Calculated properties

| formula | space group | case | theory | remark | result |
|---|---|---|---|---|---|
| Si–As bond cleavage in SiF<sub>3</sub>–AsH<sub>2</sub> (cluster model of As-doped Si) by aqueous OH⁻ | - | explicit solvation by 3 further H2O, 1 mol dm⁻³ etchant, by an associative mechanism | r²SCAN-D4/SMD//B3LYP-D4 | this method missed its lab check; in ωB97M-V/SMD it lies below a neighboring minimum, so is no barrier from that side | G<sub>rel</sub> of the 3rd TS (H transfer, T = 25 °C, zero at separated reactants) -39.9 kJ mol⁻¹; G<sub>rel</sub> of the 4th TS (H transfer, 25 °C, zero at separated reactants) -37.3 kJ mol⁻¹ |
| 4H-SiC(0001), with one H on each top Si atom | - | one impact of a neutral 25 eV Ar atom, incident along the normal, aimed at a point 0.1 Å from the highest Si atom, on a line that passes 0.10 Å from H 1.5 Å above the top and 0.10 Å from Si at the top, slab at 0 K, depths below the host's highest atom, negative above it | r²SCAN molecular dynamics | one trajectory, not a mean | projectile–nearest-atom separation at 1.2 fs 2.97 angstrom; projectile–nearest-atom separation at 7.1 fs 2.34 angstrom; projectile–nearest-atom separation at 13 fs 1.78 angstrom; projectile–nearest-atom separation at 19 fs 1.37 angstrom; projectile–nearest-atom separation at 22.4 fs 1.28 angstrom; projectile–nearest-atom separation at 26.5 fs 1.89 angstrom |
| the reaction SiClI* → SiI* + Cl* on Si/Ti-terminated Ti5Si3(0001) | - | - | harmonic transition-state theory on optB88-vdW//rev-vdW-DF2 | the same calculation in rev-vdW-DF2 missed its lab check on barriers; the program warned about an electronic state; no saddle, and the path may rise further | lg(k<sub>fwd</sub>/s⁻¹) at 200 °C 10.6; lg(k<sub>fwd</sub>/s⁻¹) at 300 °C 11.0; lg(k<sub>fwd</sub>/s⁻¹) at 400 °C 11.3; log10 of the reverse rate constant in s⁻¹ at 300 °C, per site at unit coverages 2.9 |
| gas-phase dissociative ionization e⁻ + Sn(iPr)(NMe2) → Sn(NMe2)⁺ + iPr + 2 e⁻ | - | - | CCSD(T)//ωB97X-D3(BJ) | not checked against measurements | thermodynamic threshold (T = 0 K) 8.45 eV |
| indium(III) arsenide | - | substitutional nickel on the indium site (Ni<sub>In</sub>), uncharged, 3 unpaired e⁻ | r2SCAN meta-GGA | - | separation between the nickel atom and each of its 4 nearest arsenic atoms 2.38 angstrom |
| Ta3N5 | Cmcm | interstitial Fe | r²SCAN with HSE06 band edges | a lower state may be missing; a further charge may be stable | highest stable charge q 4 e; lowest thermodynamically stable charge state 0.00 e |
| silicon | - | hydrogen–selenium defect pair (H<sub>i</sub>–Se<sub>Si</sub>), charge state 0, total spin 1/2, approximate point group C3v | DD-PBE0 on HSE06 geometries | the cell is far too small for this state | spin population summed over all H atoms 0.01 electrons; spin population summed over all Se atoms 0.04 electrons; spin population summed over all Si atoms 0.95 electrons |
| a-In–Ga–Zn–O with cation ratio In:Ga:Zn = 3:1:1 | - | Ga atom (bonded to 4 O at 1.85 to 1.91 Å), melt-quench model no. 8, without defects | r2SCAN meta-GGA | such values missed their lab check; a learned potential made the glass; the sign means little, as η is near 1 | ⁷¹Ga quadrupole coupling constant (C_Q) -14.6 MHz; EFG asymmetry parameter η 0.98 |
| the reaction CH3C* → CH3* + C* on Al/Cu-terminated η2-CuAl(001) (axes b < c < a) | - | - | RPBE//rev-vdW-DF2 | not checked against measurements | Δ<sub>r</sub>E for separately adsorbed species 0.22 eV |
| diamond (Fd-3m) with Te on 3.12% of the C sites (5.5×10²¹ cm⁻³) | - | periodic array of neutral dopants, at the undoped r2SCAN lattice, site symmetry 3m, no spin-orbit coupling | TASK on r²SCAN geometries | not checked against measurements; another form is close in energy, and other methods may prefer it; its carriers are neither clearly free nor bound | dopant-induced energy shift of the lowest-lying state split from the valence-band edge 0.092 eV; spectral weight w of the lowest-lying state split from the VB edge 56 %; doping-induced shift of the second-lowest sublevel of the split valence band edge 0.192 eV; share of the valence-band-edge spectral weight in the second-lowest split level 28 % |
| Ta–O bond cleavage in TaO(OH)<sub>2</sub>-OTaO(OH)<sub>2</sub> (a cluster model of Ta<sub>2</sub>O<sub>5</sub>) by NH<sub>3</sub> in aqueous solution | - | 3 additional explicit H₂O, etchant at 1 mol L⁻¹, path starting with binding of the new group at the metal center | PBE0-D3(BJ)/SMD//B3LYP-D4 | this method missed its lab check; the metal has fewer neighbors than in many solids, so may react far more easily than its film; the metal may hold too few waters; ωB97M-V's barriers on metals are below measured ones; forms with a further bridge, which can be much lower, were left out | maximum Gibbs energy rise from the reactants or any on- or off-path minimum to a later transition state at 25 °C 61.2 kJ mol⁻¹; log₁₀(k<sub>TST</sub>/s⁻¹) per bond (25 °C, [etchant] = 1 M) 2.1 |
| gaseous Ni(CO)2(NMe3) | - | name: dicarbonyl(trimethylamine)nickel | binary-encounter-Bethe (BEB) theory on Hartree-Fock orbitals with an ωB97M-V threshold | not checked against measurements; its ionization threshold is unsure | Maxwellian EII rate coefficient at kT_e = 2 eV 6e-16 m³/s; Maxwellian EII rate coefficient at kT_e = 3 eV 3.4e-15 m³/s; Maxwellian EII rate coefficient at kT_e = 5 eV 2e-14 m³/s |
| (100)-oriented Si<sub>0.5</sub>Ge<sub>0.5</sub> with a 2×1 surface whose dimer atoms each carry one Cl | - | etch step (*Ge)SiCl3 + *Ge-Cl → *Ge + *Ge + SiCl4(g) (SiCl4 leaving, with a neighbour's Cl; once the site has reacted with 2 Cl2), at the Si that starts bonded to Cl at 2.07, Cl at 2.07, Cl at 2.08, Cl at 2.68 and Ge at 2.55 Å, whose 2.55 Å bond breaks, 1.22 nm² cell | r²SCAN+rVV10 | includes the strain of a crowded layer; its k-points omit Γ, so the gap may be too wide; may include the relief of strain in an etched pit; one random arrangement of the alloy | computed HOMO–LUMO gap of the thin slab after the step (including surface states, any gaseous product removed) 0.75 eV |
| Si₂Ge≡Ge• centre near the SiO<sub>2</sub>/relaxed Si<sub>0.5</sub>Ge<sub>0.5</sub>(001) interface | - | 0.6 Å deep in Si<sub>0.5</sub>Ge<sub>0.5</sub>, measured from interface 2 | HISS | one site in one model; the same calculation in HSE06 failed its lab check on Si and SiC | thermodynamic charge transition level ε(0/-1) referenced to the Si<sub>0.5</sub>Ge<sub>0.5</sub> valence band maximum 0.79 eV |
| non-crystalline Ga<sub>2</sub>O<sub>3</sub> | - | H atom (neighbours Ga at 1.68 Å (which has 2 O), Ga at 1.90 Å (4 O); nearest O at 2.32 and 2.45 Å) at an O vacancy with one H 2.4 Å away (charge -1; as H on metal; the missing O was bonded to 4 Ga; the metals nearest to the vacant site are Ga at 1.2 Å, Ga at 1.5 Å, Ga at 3.2 Å, Ga at 3.4 Å and Ga at 3.4 Å) | HSE06 on r²SCAN geometries | such values missed their lab check, which had only other elements; a learned potential made the glass; metals trap two of the electrons | ²H QCC (C_Q) 0.065 MHz; EFG asymmetry parameter η 0.27 |
| aluminum nitride | - | zinc–zinc defect pair (Zn<sub>Al</sub>–Zn<sub>Al</sub>), most stable geometry for each charge state | HSE06 hybrid DFT | not checked against measurements | ε(0/-1) − E<sub>VBM</sub> at ΔV/V = -1.5% (hydrostatic) 0.701 eV; ε(0/-1) − E<sub>VBM</sub> at ΔV/V = +1.5% (hydrostatic) 0.723 eV; (0/-1) charge transition level above the VBM at -2% biaxial strain in the (001) plane 0.755 eV; (0/-1) charge transition level above the VBM at +2% biaxial strain in the (001) plane 0.658 eV; (0/-1) charge transition level above the VBM at -1% strain under uniaxial stress along [100], most favorable defect orientation 0.719 eV; (0/-1) charge transition level above the VBM at +1% strain under uniaxial stress along [100], most favorable defect orientation 0.703 eV |
| diamond-cubic Ge | Fd-3m | Ga on Ge's site next to N on Ge's site, at the measured lattice, charge -1, spin 1/2, about C3v symmetry, nucleus: Ge with 4 Ge at 2.45 to 2.47 Å, 6.36 Å from the atom with the most spin, mean of 6 alike | PBEsol on HSE06 geometries | the cell is far too small for this state; sensitive to the k-mesh | spin density integrated over the atom's Voronoi cell 0.011 electrons |
| the intermediate in the aqueous oxidation of the Si-H bond of Si(OH)-H on an edge of a ten-atom cage cut from silicon and capped with H, as on a (100) face (a cluster model of silicon) by H2O2 with F⁻ | - | 3 further explicit waters, etchant at 1 mol/L, its parts already together, multistep oxidation; at this point: adduct | ωB97M-V/SMD//B3LYP-D4 | - | Wiberg bond order (WBO) of the silicon–hydrogen bond to the leaving group 0.86; IAO partial charge of the central Si 0.78 e; net atomic charge of the leaving H from IAO population analysis -0.19 e |
| Zn2SnO4 (P4122) with Sb on 25% of the Sn sites (3.1×10²¹ cm⁻³) | - | periodic array of neutral dopants, at the undoped r2SCAN lattice, no spin-orbit coupling | LAK on r²SCAN geometries | the same calculation in HSE06 missed its lab check | Drude effective mass in the c direction of the dopant-free host with the same number of electrons in rigid bands 0.566 m₀; optical effective mass perpendicular to the c axis (undoped host, rigid bands, same electron concentration) 0.579 m₀ |
| sapphire (aluminium oxide) | - | substitutional lithium on the aluminum site (Li<sub>Al</sub>), spin state with total moment 1 μB for defect charge +1 and 0 μB for defect charge 0 | HISS | - | mass-weighted structural difference ΔQ = (Σ m<sub>i</sub> ΔR_i²)^½ between charge states +1 and 0 1.65 amu^½ Å; largest atomic displacement between the +1 and 0 charge states 0.16 angstrom |
| the aqueous cleavage of the Si-O bond of Si(OH)2F-OH by water (helped by H3PO4) | - | 3 further explicit waters, etchant at 1 mol/L, associative path | LC-ωPBE-D3(BJ)/SMD//B3LYP-D4 | this method missed its lab check | reactant-complex free energy at 25 °C, referenced to the free reactants 16.8 kJ mol⁻¹; G<sub>rel</sub> of the 1st TS (forming Si–O bond, 25 °C, zero at separated reactants) 36.8 kJ mol⁻¹; Gibbs free energy at 25 °C of adduct intermediate Int1 referenced to the infinitely separated reactants 31.5 kJ mol⁻¹; ΔG(separated reactants → adduct Int2) at 25 °C 46.6 kJ mol⁻¹; G<sub>rel</sub> of the 3rd TS (H transfer, T = 25 °C, zero at separated reactants) 51.2 kJ mol⁻¹; relative Gibbs energy of intermediate 3 (adduct, 25 °C, separated reactants = 0) 34.3 kJ mol⁻¹ |
| amorphous In-Zn-O with In:Zn = 1:5 | - | O atom (bonded to 1 In and 3 Zn; 3.26 Å from the defect) at an O vacancy holding two H (charge +2; as one H on metal and a hydroxyl; the missing O was bonded to 4 Zn; nearest metals Zn at 1.9 Å, Zn at 2.0 Å, Zn at 2.2 Å, Zn at 2.4 Å and Zn at 2.7 Å) | LAK on r²SCAN geometries | such values missed their lab check; a learned potential made the glass | C_Q(¹⁷O) 2.08 MHz |
| a shorted capacitor of polar (Pca21) Hf0.5Zr0.5O2 (001) between Ta-ended TaN(111) electrodes | - | 8 cation planes thick, ordered alloy, rock-salt TaN strained to fit the film, abrupt single-domain model, polarization counted from cubic fluorite, with 1/2 O added for each outermost cation at its top interface, polarized toward the top interface | r²SCAN+rVV10 | not checked against measurements; an electrode reconstructed; an electrode reconstructed in the reference capacitor; includes any change in the interface's reconstruction | uncorrected ΔE<sub>ox</sub> (stoichiometric → oxidised interface, vs. O<sub>2</sub> at 0 K) -4.90 eV per O added |
| near-interface Si dangling-bond defect backed by one Si and two O in SiO<sub>2</sub> on Si(001) (model 2) | - | 0.9 Å into the amorphous SiO2 from interface 1, total charge -1, reaction: Si-H → bare Si + H in a nearby bond | r2SCAN meta-GGA | one path at one site in one model; the bonds that change differ from those named; only H's modes are counted; the same calculation in HSE06 missed its lab check | zero-point vibrational energy (ZPVE) correction to the forward barrier height, with H -0.102 eV; ΔE<sub>ZPE</sub>‡ (forward, D) -0.072 eV; change in reverse barrier height due to zero-point energy, H case -0.111 eV; change in reverse barrier height due to zero-point energy, D case -0.078 eV; ZPE correction to ΔE<sub>rxn</sub> with ordinary hydrogen (protium) 0.009 eV; zero-point vibrational energy (ZPVE) correction to the energy of reaction, deuterium case 0.006 eV |
| a-In–Ga–Zn–O with cation ratio In:Ga:Zn = 5:1:6 | - | O atom (of a hydroxyl; neighbours In at 2.23 Å (which has 6 O), In at 2.30 Å (6 O), In at 2.48 Å (6 O); H at 0.974 Å; 0.97 Å from the defect) at interstitial H (charge +1; as a hydroxyl; nearest metals In at 2.6 Å, Zn at 2.7 Å, In at 2.8 Å, In at 2.8 Å and Ga at 2.9 Å) | HSE06 on r²SCAN geometries | such values missed their lab check; a learned potential made the glass | C_Q(¹⁷O) -5.70 MHz; EFG asymmetry parameter η 0.43 |
| a 6-atom Pt cluster on bare rutile TiO2(110) | - | unreacted with the surface | DFT (PBEsol) | the same calculation in r2SCAN+rVV10 missed its lab check; depends on the slab's thickness | E(heaped or upright) − E(flat-lying) 0.03 eV |
| Hf<sub>0.5</sub>Zr<sub>0.5</sub>O<sub>2</sub>, polar orthorhombic phase (Pca21) | - | (011) film, 0% biaxial strain, Hf<sub>16</sub>Zr<sub>16</sub>O<sub>64</sub> SQS cell, homogeneous polarization switching with polar and spacer layers interchanged | DFT (PBEsol) | the same calculation in r2SCAN+rVV10 missed its lab check; real films switch at far lower fields | homogeneous-switching coercive field from the path's steepest slope, forward 14.1 MV/cm; intrinsic switching field from the maximum slope of the energy path, backward 14.1 MV/cm |
| amorphous In-Zn oxide (In:Zn = 1:3) | - | Zn atom (neighbours O at 1.94, 1.97 and 2.20 Å; H at 1.61 Å; nearest metal Zn at 2.76 Å; 1.61 Å from the defect) at interstitial H (charge -1; as H on metal; nearest metals Zn at 1.6 Å, In at 1.9 Å, Zn at 2.7 Å, Zn at 3.0 Å and Zn at 3.1 Å) | r²SCAN ΔSCF | not checked against measurements; a learned potential made the glass; usually not the lowest form at this charge; without the cell's charged background, about 0.2 eV higher per unit of positive charge | E<sub>B</sub>(Zn 2p) − ⟨E<sub>B</sub>(Zn 2p, defect-free film)⟩ 0.33 eV |
| gaseous Ru(vtms)(CO)3 | - | name: tricarbonyl(vinyltrimethylsilane)ruthenium | binary-encounter-Bethe (BEB) theory on Hartree-Fock orbitals with an ωB97M-V threshold | not checked against measurements | total electron-impact ionization cross section Q<sub>ion</sub>(50 eV) 26.2 Å²; total electron-impact ionization cross section Q<sub>ion</sub>(70 eV) 28.4 Å²; total electron-impact ionization cross section Q<sub>ion</sub>(100 eV) 28.2 Å²; total electron-impact ionization cross section Q<sub>ion</sub>(200 eV) 23.0 Å²; total electron-impact ionization cross section Q<sub>ion</sub>(500 eV) 13.8 Å²; total electron-impact ionization cross section Q<sub>ion</sub>(1000 eV) 8.46 Å² |
| cubic scandium(III) oxide | - | substitutional gadolinium on the scandium site (Gd<sub>Sc</sub>), Wyckoff position 24d, coordinated by 6 O at an average distance of 2.12 Å | r²SCAN with HSE06 band edges | a further charge may be stable | only stable charge state 0.00 e |
| amorphous In-Ga-O with In:Ga = 1:2 | - | O atom (bonded to 1 In and 2 Ga at 1.83 to 2.10 Å), melt-quench model no. 4, without defects | r2SCAN meta-GGA | such values missed their lab check; a learned potential made the glass | C_Q(¹⁷O) 5.91 MHz; EFG asymmetry parameter η 0.23 |
| gas-phase abstraction Ir(EtCp)(CO)2 + H → Ir(cyclo[C(CH2CH2)CHCHCHCH])(CO)2 + H2 | - | - | PW6B95-D3(BJ)//ωB97X-D3(BJ) | the same calculation in ωB97M-V missed its lab check on activation energies | doublet TS enthalpy relative to isolated reactants (T = 298 K) 29.2 kJ mol⁻¹ |